Relaxed structures from a DFT study of interstitial H near the interface of SiO2 on the polar faces of 4H-SiC (model 3)

They can include metastable forms and reference structures, such as a clean host or a free molecule. Learned potentials proposed many of the starting structures, and made any amorphous part.

A periodic cell (C91H9O62Si119, net moment 1 μB), relaxed in r2SCAN:
281
Lattice="11.0972 0 0 -0.4268 11.089 0 -0.2774 0.1456 26.3739" pbc="T T T"
C 4.132 4.489 0.605
C 3.3 7.493 0.559
C 0.052 0.071 0.703
C 8.053 0.768 0.66
C 5.027 1.532 0.718
C 10.144 3.015 0.73
C 7.146 3.743 0.675
C 1.163 5.224 0.741
C 1.981 2.208 0.803
C 9.301 5.96 0.787
C 6.31 6.693 0.776
C 0.342 8.172 0.762
C 8.498 8.968 0.752
C 2.41 10.426 0.847
C 5.453 9.682 0.993
Si 9.783 1.265 1.265
Si 6.748 2.007 1.305
Si 3.73 2.762 1.27
Si 8.856 4.237 1.32
Si 5.858 4.963 1.31
Si 2.878 5.742 1.25
Si 8.031 7.198 1.329
Si 5.01 7.931 1.332
Si 2.039 8.663 1.348
Si 10.228 9.451 1.349
Si 4.155 10.923 1.341
Si 0.734 3.509 1.356
Si -0.1 6.457 1.357
Si 7.184 10.18 1.382
Si 1.619 0.55 1.627
C 9.737 1.277 3.195
C 6.735 2.013 3.199
C 3.729 2.766 3.189
C 0.749 3.506 3.242
C 8.858 4.235 3.215
C 5.863 4.97 3.2
C 2.89 5.733 3.171
C -0.094 6.463 3.243
C 8.019 7.216 3.22
C 5.008 7.925 3.23
C 2.045 8.667 3.244
C 10.175 9.427 3.245
C 7.185 10.162 3.26
C 4.154 10.905 3.25
C 1.61 0.546 3.415
Si 8.444 2.507 3.836
Si 5.446 3.249 3.831
Si 2.462 4.008 3.835
Si 7.58 5.474 3.835
Si 4.586 6.204 3.845
Si 6.306 0.295 3.859
Si 3.335 1.058 3.913
Si 0.311 1.797 3.911
Si 10.566 4.741 3.863
Si 1.615 6.946 3.863
Si 9.728 7.7 3.864
Si 6.728 8.429 3.854
Si 3.742 9.168 3.872
Si 0.766 9.883 3.931
Si 8.891 10.654 3.873
C 8.44 2.511 5.737
C 5.448 3.252 5.73
C 2.464 4.004 5.739
C 7.58 5.476 5.734
C 4.588 6.209 5.74
C 6.725 8.426 5.748
C 6.305 0.293 5.752
C 3.324 1.05 5.792
C 0.321 1.79 5.79
C 10.573 4.743 5.757
C 1.614 6.952 5.76
C 9.722 7.699 5.761
C 3.739 9.171 5.766
C 0.761 9.899 5.81
C 8.878 10.648 5.767
Si 1.608 0.553 6.412
Si 9.716 1.285 6.389
Si 6.728 2.02 6.359
Si 3.743 2.777 6.38
Si 0.758 3.517 6.39
Si 8.865 4.244 6.36
Si 5.87 4.981 6.357
Si 2.888 5.722 6.383
Si -0.094 6.468 6.388
Si 8.011 7.2 6.37
Si 5.016 7.933 6.377
Si 2.041 8.669 6.412
Si 10.147 9.415 6.414
Si 7.162 10.147 6.375
Si 4.172 10.894 6.391
C 6.723 2.019 8.241
C 8.872 4.248 8.243
C 5.865 4.986 8.243
C 1.603 0.554 8.304
C 9.717 1.281 8.265
C 3.735 2.775 8.26
C 0.762 3.515 8.279
C 2.883 5.726 8.273
C -0.089 6.477 8.281
C 8.016 7.203 8.255
C 5.012 7.933 8.266
C 2.035 8.676 8.303
C 10.146 9.419 8.306
C 7.16 10.141 8.264
C 4.164 10.893 8.272
Si 7.157 3.754 8.844
Si 10.988 0.057 8.938
Si 8.009 0.782 8.871
Si 5.005 1.538 8.88
Si 2.04 2.284 8.925
Si 10.147 3.005 8.882
Si 4.154 4.492 8.896
Si 1.18 5.241 8.919
Si 9.3 5.98 8.887
Si 6.31 6.713 8.875
Si 3.307 7.441 8.929
Si 8.445 8.915 8.926
Si 5.447 9.658 8.891
Si 2.457 10.403 8.923
Si 0.33 8.197 8.952
C 8.001 0.772 10.743
C 7.16 3.757 10.707
C 10.98 0.067 10.848
C 4.993 1.538 10.764
C 2.042 2.291 10.834
C 10.146 2.995 10.762
C 4.144 4.493 10.79
C 1.173 5.245 10.819
C 9.316 5.986 10.774
C 6.316 6.718 10.754
C 3.297 7.437 10.839
C 8.453 8.907 10.841
C 5.441 9.653 10.775
C 2.452 10.409 10.817
C 0.334 8.212 10.873
Si 6.72 2.025 11.293
Si 8.878 4.249 11.32
Si 5.873 4.988 11.317
Si 1.603 0.562 11.446
Si 9.665 1.296 11.435
Si 0.737 3.519 11.421
Si 8.022 7.162 11.446
Si 5.022 7.924 11.398
Si 7.153 10.141 11.396
Si 4.168 10.894 11.398
Si 3.758 2.783 11.475
Si 2.869 5.706 11.483
Si -0.089 6.482 11.473
Si 2.047 8.7 11.501
Si 10.146 9.44 11.524
C 6.713 2.005 13.103
C 8.902 4.262 13.142
C 5.853 4.995 13.133
C 1.603 0.596 13.328
C 0.706 3.526 13.302
C 5.026 7.892 13.271
C 7.137 10.118 13.27
C 4.185 10.891 13.28
C 9.611 1.307 13.361
C 2.861 5.686 13.443
C -0.066 6.494 13.394
C 8.024 7.118 13.375
C 2.077 8.73 13.438
C 3.789 2.79 13.456
C 10.15 9.467 13.488
Si 6.317 0.34 13.777
Si 3.357 1.032 13.923
Si 0.237 1.802 13.851
Si 8.281 2.662 13.87
Si 5.644 3.309 13.901
Si 10.51 4.766 13.896
Si 7.533 5.274 13.893
Si 4.628 6.151 13.866
Si 6.737 8.361 13.855
Si 1.647 7.004 14.045
Si 9.712 7.691 14.028
Si 3.851 9.17 13.973
Si 8.774 10.67 14.008
Si 2.386 3.924 14.052
Si 0.801 10.001 14.074
C 7.161 3.737 15.12
O 6.427 0.555 15.394
O 3.414 0.855 15.546
O 0.093 1.871 15.465
O 10.204 4.83 15.527
O 4.844 5.966 15.477
H 9.699 7.658 15.511
O 6.7 8.266 15.482
O 4.221 9.153 15.607
O 8.449 10.692 15.643
O 2.047 3.648 15.687
O 1.768 7.204 15.683
O 1 10.254 15.72
H 7.167 3.732 16.205
Si 1.012 2.655 16.532
Si 5.544 8.758 16.506
Si 7.097 11.116 16.456
Si 2.388 0.176 16.596
Si 10.507 4.882 17.112
Si 4.704 6.061 17.072
Si 1.857 6.759 17.237
O 6.295 9.964 17.293
O 7.887 1.236 17.446
O 1.704 1.454 17.351
O -0.003 3.43 17.525
O 0.583 5.872 17.509
O 3.173 5.877 17.499
O 5.205 7.544 17.52
O 5.513 4.862 17.766
O 2.716 10.526 17.8
O 9.316 5.487 18.035
O 1.819 7.853 18.426
Si 7.588 1.694 18.944
O 7.028 3.206 19.023
Si 5.702 4.119 19.184
O 10.509 7.635 19.445
Si 2.595 10.507 19.411
Si 9.635 6.25 19.46
O 4.436 3.188 19.582
O 6.511 0.704 19.66
Si 0.909 8.215 19.73
O 8.987 1.619 19.755
O 3.835 9.547 19.847
O 1.165 9.827 19.845
O 8.19 6.641 20.043
O 3.123 0.903 20.07
O 5.925 5.255 20.308
O 10.443 5.143 20.35
O 5.948 7.908 20.533
Si 3.851 2.196 20.735
Si 6.772 6.541 20.798
Si 4.781 8.929 21
O 1.359 7.621 21.182
Si 6.261 0.64 21.272
Si 9.057 1.669 21.363
O 5.067 1.65 21.658
O 2.896 3.039 21.72
O 5.457 10.224 21.717
O 9.417 3.159 21.83
Si 10.363 4.464 21.815
O 10.153 0.636 21.927
O 7.617 1.192 21.96
O 3.838 8.089 21.997
O 2.788 5.679 22.084
Si 2.487 7.259 22.286
O 7.087 6.28 22.369
O 0.692 4.118 22.464
Si 2.296 4.233 22.619
O 9.643 5.539 22.759
O 9.366 9.489 23.28
Si 8.246 5.924 23.424
Si 9.688 11.069 23.392
O 6.803 8.876 23.589
O 2.088 7.591 23.861
O 0.465 0.239 24.041
O 2.729 4.162 24.194
Si 8.298 8.731 24.222
O 8.65 7.189 24.332
O 9.019 0.649 24.371
O 7.785 4.829 24.487
O 5.291 4.029 24.622
O 4.162 8.997 24.568
O 7.206 2.356 24.669
O 4.143 6.345 24.747
Si 5.707 9.436 24.667
O 5.954 11.035 24.72
Si 3.268 7.698 25.025
Si 3.944 4.765 25.107
Si 7.631 0.899 25.175
Si 6.781 3.798 25.197
Si 0.903 0.49 25.556
O 1.43 2.048 25.748
O 8.424 9.387 25.699
H 6.197 8.765 25.844
O 1.795 10.602 25.781
H 4.735 1.628 25.994
H 9.907 3.197 26.006
H 0.826 5.35 26.016
H 0.079 8.31 26.037
H 9.057 6.118 26.072
H 6.037 6.804 26.056

A periodic cell (C91H9O62Si119, charge +1), relaxed in r2SCAN:
281
Lattice="11.0972 0 0 -0.4268 11.089 0 -0.2774 0.1456 26.3739" pbc="T T T"
C 3.321 7.534 0.519
C 8.028 0.77 0.64
C 4.136 4.515 0.599
C 0.056 0.08 0.68
C 5.022 1.54 0.72
C 10.139 3.03 0.715
C 7.139 3.76 0.667
C 1.164 5.244 0.727
C 6.319 6.74 0.74
C 0.343 8.185 0.745
C 1.981 2.225 0.788
C 9.297 5.977 0.79
C 8.473 8.985 0.786
C 5.467 9.704 0.844
C 2.424 10.445 0.85
Si 9.778 1.277 1.245
Si 2.879 5.768 1.234
Si 6.739 2.025 1.305
Si 3.728 2.779 1.266
Si 0.733 3.525 1.344
Si 8.853 4.251 1.318
Si 5.862 4.999 1.292
Si 8.028 7.213 1.348
Si 5.024 7.97 1.317
Si 2.041 8.683 1.335
Si 10.226 9.464 1.331
Si -0.101 6.472 1.354
Si 7.166 10.195 1.405
Si 4.17 10.929 1.372
Si 1.622 0.567 1.62
C 9.731 1.286 3.176
C 6.732 2.027 3.194
C 3.728 2.781 3.18
C 0.747 3.518 3.229
C 8.856 4.246 3.209
C 5.865 4.994 3.182
C 2.891 5.754 3.153
C -0.095 6.476 3.236
C 8.015 7.227 3.227
C 5.009 7.95 3.207
C 2.044 8.679 3.23
C 10.167 9.438 3.228
C 7.169 10.18 3.263
C 4.155 10.918 3.253
C 1.608 0.558 3.405
Si 8.443 2.518 3.831
Si 5.445 3.269 3.822
Si 2.461 4.024 3.825
Si 7.579 5.485 3.837
Si 4.587 6.226 3.831
Si 6.301 0.313 3.87
Si 3.333 1.07 3.91
Si 0.307 1.809 3.901
Si 10.565 4.753 3.858
Si 1.613 6.96 3.857
Si 9.726 7.711 3.863
Si 6.725 8.443 3.857
Si 3.739 9.181 3.87
Si 0.761 9.894 3.921
Si 8.884 10.665 3.866
C 8.439 2.518 5.731
C 5.447 3.264 5.72
C 2.462 4.014 5.729
C 7.579 5.483 5.732
C 4.588 6.222 5.727
C 6.721 8.435 5.747
C 6.302 0.304 5.755
C 3.321 1.059 5.786
C 0.318 1.798 5.781
C 10.571 4.752 5.75
C 1.613 6.961 5.752
C 9.721 7.707 5.757
C 3.737 9.18 5.761
C 0.758 9.907 5.8
C 8.875 10.656 5.759
Si 1.605 0.56 6.406
Si 9.714 1.292 6.386
Si 6.727 2.031 6.358
Si 3.741 2.787 6.375
Si 0.757 3.525 6.384
Si 8.865 4.25 6.358
Si 5.868 4.991 6.353
Si 2.888 5.731 6.376
Si -0.095 6.476 6.385
Si 8.01 7.208 6.369
Si 5.013 7.942 6.376
Si 2.038 8.677 6.409
Si 10.145 9.423 6.411
Si 7.16 10.156 6.376
Si 4.169 10.903 6.391
C 6.722 2.024 8.239
C 8.872 4.252 8.241
C 5.864 4.99 8.239
C 1.601 0.557 8.3
C 9.716 1.284 8.262
C 3.734 2.779 8.255
C 0.761 3.518 8.274
C 2.882 5.73 8.267
C -0.09 6.481 8.278
C 8.015 7.207 8.253
C 5.01 7.937 8.264
C 2.032 8.68 8.299
C 10.145 9.424 8.303
C 7.159 10.145 8.263
C 4.162 10.896 8.271
Si 7.156 3.757 8.843
Si 10.987 0.06 8.937
Si 8.009 0.786 8.871
Si 5.004 1.541 8.878
Si 2.039 2.286 8.922
Si 10.146 3.007 8.88
Si 4.153 4.495 8.893
Si 1.179 5.244 8.915
Si 9.3 5.982 8.885
Si 6.309 6.716 8.873
Si 3.305 7.444 8.925
Si 8.444 8.919 8.926
Si 5.446 9.661 8.89
Si 2.455 10.405 8.921
Si 0.328 8.2 8.95
C 8.001 0.77 10.745
C 7.16 3.755 10.708
C 4.993 1.535 10.764
C 2.042 2.289 10.832
C 10.146 2.993 10.762
C 4.144 4.492 10.787
C 1.173 5.243 10.818
C 9.316 5.984 10.772
C 6.316 6.715 10.753
C 3.296 7.435 10.837
C 8.453 8.906 10.843
C 5.442 9.651 10.777
C 2.45 10.406 10.817
C 10.98 0.066 10.851
C 0.332 8.211 10.874
Si 6.72 2.021 11.295
Si 8.878 4.247 11.319
Si 5.873 4.986 11.314
Si 1.603 0.559 11.447
Si 9.665 1.294 11.437
Si 0.738 3.516 11.419
Si 8.022 7.159 11.443
Si 5.021 7.919 11.397
Si 7.153 10.139 11.399
Si 4.167 10.889 11.396
Si 3.759 2.78 11.472
Si 2.869 5.703 11.478
Si -0.09 6.479 11.471
Si 2.045 8.697 11.499
Si 10.144 9.44 11.527
C 6.714 1.996 13.108
C 8.903 4.256 13.143
C 5.856 4.987 13.133
C 1.604 0.589 13.334
C 0.708 3.518 13.303
C 5.025 7.881 13.274
C 7.136 10.111 13.28
C 4.183 10.879 13.281
C 9.611 1.303 13.37
C 2.862 5.678 13.442
C -0.066 6.488 13.396
C 8.025 7.112 13.374
C 2.075 8.721 13.44
C 3.791 2.783 13.455
C 10.147 9.465 13.502
Si 6.312 0.331 13.778
Si 3.359 1.025 13.92
Si 0.24 1.796 13.854
Si 8.282 2.656 13.871
Si 5.645 3.301 13.9
Si 10.512 4.759 13.893
Si 7.535 5.268 13.891
Si 4.629 6.138 13.864
Si 6.737 8.351 13.854
Si 2.39 3.916 14.047
Si 1.647 6.994 14.043
Si 9.711 7.684 14.03
Si 3.847 9.156 13.972
Si 8.768 10.669 14.022
Si 0.803 9.993 14.078
C 7.162 3.731 15.121
O 6.396 0.534 15.402
O 3.428 0.847 15.549
O 0.107 1.858 15.473
O 10.218 4.816 15.53
O 4.841 5.929 15.482
H 9.696 7.644 15.515
O 6.697 8.238 15.484
O 4.206 9.114 15.615
O 2.061 3.639 15.689
O 1.775 7.183 15.689
O 1.019 10.238 15.732
O 8.425 10.708 15.666
H 7.167 3.725 16.207
Si 1.032 2.643 16.531
Si 5.531 8.709 16.502
Si 7.053 11.084 16.464
Si 2.405 0.167 16.592
Si 10.52 4.865 17.11
Si 4.697 6.008 17.073
Si 1.863 6.739 17.237
O 6.264 9.92 17.302
O 1.722 1.441 17.358
O 7.763 1.18 17.519
O 0.029 3.424 17.535
O 3.166 5.841 17.513
O 0.568 5.886 17.53
O 5.207 7.492 17.53
O 5.484 4.793 17.788
O 2.744 10.53 17.818
O 9.319 5.442 18.047
O 1.853 7.836 18.441
Si 7.488 1.592 19.022
O 6.913 3.094 19.169
Si 5.653 4.111 19.236
O 10.516 7.615 19.434
Si 2.574 10.541 19.415
Si 9.651 6.223 19.451
O 4.374 3.229 19.708
Si 0.91 8.201 19.715
O 6.449 0.551 19.802
O 8.893 1.515 19.815
O 1.179 9.813 19.847
O 3.882 9.675 19.942
O 8.205 6.646 20.03
O 3.065 0.927 20.09
O 5.905 5.315 20.291
O 10.437 5.121 20.372
O 6.02 7.992 20.568
Si 3.774 2.196 20.802
Si 6.802 6.558 20.794
Si 4.734 8.845 20.989
O 1.335 7.633 21.188
Si 6.203 0.641 21.395
Si 9.014 1.632 21.41
O 4.972 1.583 21.744
O 2.832 2.985 21.824
O 9.332 3.146 21.821
Si 10.318 4.43 21.828
O 3.838 7.947 21.936
O 10.128 0.624 21.964
O 7.578 1.126 22.057
O 2.666 5.629 22.101
O 5.312 10.155 22.059
Si 2.427 7.21 22.291
O 7.098 6.295 22.362
O 0.614 4.031 22.519
Si 2.211 4.192 22.691
O 9.628 5.526 22.765
O 9.299 9.504 23.345
Si 8.241 5.927 23.436
Si 9.696 11.067 23.437
O 6.774 8.73 23.593
O 2.114 7.645 23.847
Si 5.537 9.714 23.773
O 0.493 0.204 24.037
O 2.685 4.184 24.247
O 8.67 7.185 24.347
Si 8.251 8.707 24.276
O 9.056 0.689 24.414
O 4.267 9.006 24.44
O 7.752 4.838 24.479
O 5.997 11.065 24.484
O 5.266 4.022 24.61
O 7.192 2.365 24.658
O 4.152 6.357 24.704
Si 3.319 7.73 24.994
Si 3.937 4.784 25.114
Si 7.634 0.911 25.16
Si 6.757 3.804 25.2
Si 0.93 0.492 25.553
O 1.439 2.055 25.73
O 8.132 9.383 25.717
O 1.835 10.618 25.772
H 4.724 1.628 25.996
H 9.901 3.218 25.991
H 0.819 5.371 26.003
H 6.064 6.895 26.017
H 0.087 8.31 26.02
H 9.047 6.133 26.077
H 5.177 9.912 26.14

A periodic cell (C91H9O62Si119, charge -1), relaxed in r2SCAN:
281
Lattice="11.0972 0 0 -0.4268 11.089 0 -0.2774 0.1456 26.3739" pbc="T T T"
C 7.969 0.726 0.611
C 4.099 4.473 0.591
C 3.24 7.475 0.575
C -0.009 0.038 0.71
C 4.974 1.504 0.711
C 10.089 2.99 0.722
C 7.112 3.727 0.667
C 1.117 5.203 0.74
C 6.27 6.706 0.746
C 1.92 2.176 0.764
C 9.254 5.944 0.813
C 0.289 8.153 0.774
C 8.44 8.952 0.79
C 2.36 10.403 0.847
C 5.418 9.667 0.858
Si 9.709 1.233 1.227
Si 3.679 2.741 1.236
Si 2.837 5.727 1.242
Si 6.7 1.986 1.278
Si 0.684 3.482 1.336
Si 8.811 4.217 1.322
Si 5.825 4.962 1.277
Si 7.981 7.186 1.342
Si 4.963 7.933 1.309
Si -0.144 6.438 1.363
Si 1.989 8.642 1.354
Si 10.173 9.428 1.361
Si 7.119 10.16 1.385
Si 4.119 10.889 1.351
Si 1.567 0.528 1.611
C 9.685 1.258 3.179
C 6.692 1.999 3.187
C 3.685 2.75 3.171
C 0.709 3.487 3.231
C 8.82 4.219 3.22
C 5.829 4.965 3.182
C 2.852 5.716 3.169
C 7.977 7.202 3.233
C 4.97 7.92 3.216
C 4.112 10.889 3.249
C -0.131 6.447 3.251
C 2.002 8.654 3.253
C 10.133 9.411 3.258
C 7.134 10.15 3.261
C 1.568 0.532 3.406
Si 8.401 2.49 3.828
Si 5.406 3.24 3.809
Si 2.424 3.992 3.825
Si 7.542 5.46 3.835
Si 4.551 6.198 3.83
Si 6.264 0.285 3.857
Si 3.294 1.044 3.902
Si 0.265 1.78 3.896
Si 10.529 4.724 3.86
Si 1.579 6.931 3.864
Si 9.689 7.684 3.871
Si 6.685 8.418 3.854
Si 3.703 9.154 3.87
Si 0.726 9.871 3.932
Si 8.843 10.639 3.869
C 8.407 2.499 5.736
C 5.414 3.245 5.72
C 2.432 3.993 5.736
C 7.548 5.465 5.737
C 4.558 6.202 5.735
C 6.271 0.285 5.754
C 3.291 1.041 5.787
C 0.287 1.779 5.785
C 10.543 4.731 5.759
C 1.584 6.941 5.765
C 9.691 7.687 5.77
C 6.692 8.417 5.753
C 3.708 9.162 5.769
C 0.73 9.891 5.815
C 8.844 10.638 5.768
Si 1.577 0.545 6.41
Si 9.684 1.275 6.388
Si 6.696 2.014 6.356
Si 3.712 2.768 6.376
Si 0.729 3.505 6.388
Si 8.835 4.233 6.359
Si 5.838 4.973 6.354
Si 2.86 5.712 6.381
Si -0.122 6.457 6.391
Si 7.98 7.19 6.372
Si 4.985 7.924 6.378
Si 2.011 8.66 6.415
Si 10.116 9.406 6.416
Si 7.13 10.139 6.376
Si 4.14 10.886 6.391
C 6.699 2.016 8.242
C 8.85 4.242 8.246
C 5.841 4.98 8.245
C 1.581 0.548 8.308
C 9.695 1.275 8.268
C 3.712 2.769 8.262
C 0.74 3.508 8.283
C 2.861 5.719 8.277
C -0.111 6.47 8.287
C 7.993 7.196 8.26
C 4.988 7.927 8.271
C 2.013 8.67 8.309
C 10.125 9.414 8.312
C 7.136 10.135 8.267
C 4.139 10.888 8.275
Si 7.136 3.751 8.847
Si 10.969 0.053 8.944
Si 7.988 0.779 8.872
Si 4.983 1.534 8.883
Si 2.019 2.278 8.932
Si 10.126 2.999 8.886
Si 4.132 4.485 8.903
Si 1.16 5.234 8.926
Si 9.28 5.975 8.893
Si 6.288 6.708 8.88
Si 3.286 7.434 8.937
Si 8.424 8.91 8.931
Si 5.424 9.653 8.894
Si 2.436 10.398 8.931
Si 0.31 8.191 8.958
C 7.988 0.772 10.744
C 7.147 3.759 10.712
C 4.978 1.537 10.768
C 2.028 2.287 10.845
C 10.133 2.995 10.767
C 4.129 4.489 10.8
C 1.161 5.241 10.83
C 9.303 5.985 10.781
C 6.302 6.717 10.761
C 8.442 8.905 10.846
C 5.427 9.653 10.779
C 2.439 10.406 10.829
C 10.969 0.065 10.857
C 3.284 7.433 10.851
C 0.324 8.209 10.881
Si 6.707 2.026 11.294
Si 8.867 4.249 11.33
Si 5.858 4.988 11.326
Si 9.653 1.295 11.441
Si 0.724 3.517 11.435
Si 5.01 7.924 11.409
Si 7.14 10.141 11.396
Si 4.157 10.895 11.409
Si 1.593 0.559 11.466
Si 3.745 2.779 11.49
Si 2.857 5.703 11.501
Si -0.1 6.479 11.486
Si 8.009 7.161 11.454
Si 2.037 8.698 11.517
Si 10.14 9.437 11.533
C 6.707 2.014 13.101
C 5.843 4.999 13.142
C 8.899 4.266 13.154
C 0.699 3.525 13.317
C 5.023 7.899 13.281
C 7.135 10.122 13.265
C 4.185 10.898 13.292
C 1.601 0.595 13.354
C 9.605 1.309 13.362
C -0.069 6.496 13.406
C 8.017 7.122 13.384
C 3.782 2.787 13.475
C 2.858 5.685 13.468
C 2.079 8.731 13.455
C 10.156 9.465 13.494
Si 6.323 0.348 13.78
Si 0.23 1.801 13.869
Si 8.273 2.665 13.877
Si 5.638 3.312 13.909
Si 10.506 4.77 13.92
Si 7.525 5.276 13.901
Si 4.628 6.162 13.887
Si 6.735 8.372 13.866
Si 3.357 1.029 13.961
Si 9.708 7.693 14.039
Si 3.856 9.18 13.991
Si 8.779 10.665 13.998
Si 2.378 3.918 14.075
Si 1.644 7.008 14.073
Si 0.811 10 14.111
C 7.153 3.741 15.123
O 6.471 0.585 15.388
O 0.071 1.864 15.479
O 4.878 6.015 15.493
H 9.692 7.662 15.52
O 6.711 8.305 15.491
O 3.435 0.833 15.582
O 10.214 4.848 15.55
O 4.245 9.195 15.618
O 8.479 10.661 15.624
O 2.037 3.622 15.703
O 1.759 7.216 15.708
O 1.046 10.235 15.757
H 7.162 3.741 16.208
Si 7.161 11.167 16.447
Si 5.574 8.825 16.528
Si 0.999 2.631 16.556
Si 2.437 0.145 16.667
Si 10.524 4.899 17.144
Si 4.745 6.125 17.096
O 8.07 1.339 17.313
Si 1.881 6.774 17.27
O 6.344 10.035 17.294
O 1.699 1.429 17.36
O -0.02 3.422 17.535
O 0.645 5.834 17.534
O 3.214 5.912 17.495
O 5.226 7.615 17.539
O 5.57 4.947 17.784
O 2.768 10.517 17.892
O 9.349 5.555 18.045
O 1.847 7.856 18.464
Si 7.791 1.879 18.797
O 7.274 3.409 18.854
Si 5.87 4.171 19.17
O 6.606 0.99 19.418
O 10.509 7.74 19.373
Si 9.624 6.365 19.463
Si 2.698 10.565 19.539
O 9.164 1.711 19.648
O 4.677 3.147 19.569
Si 0.926 8.228 19.77
O 3.038 1.048 19.995
O 8.177 6.776 20.02
O 1.289 9.809 19.954
O 4.011 9.885 20.171
O 6.049 5.246 20.346
O 10.438 5.296 20.388
Si 3.981 2.174 20.685
Si 6.826 6.558 20.899
O 5.886 7.832 20.883
Si 6.472 0.702 21.013
O 1.198 7.508 21.209
O 6.248 10.24 21.231
Si 9.158 1.763 21.268
Si 4.938 9.123 21.395
O 5.098 1.374 21.54
O 3.17 3.092 21.729
O 7.643 1.541 21.767
O 9.596 3.211 21.766
Si 10.508 4.524 21.803
O 10.081 0.608 21.919
O 3.63 8.158 21.86
O 2.851 5.711 22.11
O 0.859 4.061 22.298
Si 2.412 7.268 22.274
O 7.329 6.134 22.388
Si 2.434 4.235 22.578
O 9.89 5.487 22.931
O 8.95 9.521 23.265
Si 9.506 11.035 23.38
Si 8.436 5.843 23.499
Si 5.321 9.513 23.707
O 2.002 7.578 23.868
O 6.552 8.434 23.998
O -0.126 11.135 24.067
O 2.775 4.119 24.179
Si 8.106 8.624 24.323
O 8.947 0.764 24.361
O 8.741 7.157 24.39
O 5.979 10.876 24.45
O 7.954 4.689 24.514
O 5.356 4.208 24.593
O 6.954 2.279 24.683
O 4.09 9.005 24.694
O 4.065 6.372 24.762
Si 3.182 7.711 25.027
Si 7.494 0.82 25.087
Si 3.945 4.795 25.092
Si 6.792 3.786 25.179
Si 0.806 0.417 25.539
O 1.335 1.988 25.714
O 8.318 9.376 25.741
O 1.727 10.568 25.783
H 4.687 1.586 25.987
H 9.844 3.186 25.998
H 0.779 5.344 26.014
H 6.006 6.887 26.023
H 0.025 8.291 26.049
H 9.011 6.111 26.1
H 5.145 9.863 26.152
